Computed values

DFT-r2SCAN run on Ti5Si3 (P63/mcm), Ar migration by the interstitial mechanism (remark: not checked against measurements) finished: Em along [001] (no ZPE) = 2.21 eV, energy barrier to diffusion along [001] with zero-point correction = 2.22 eV
DFT-r2SCAN run on Os (P63/mmc), N migration by the interstitial mechanism (remark: this method missed its lab check on diffusivities; reaching this path from the most stable site may cost more) finished: Em along [001] (no ZPE) = 1.20 eV, energy barrier to diffusion along [001] with zero-point correction = 1.16 eV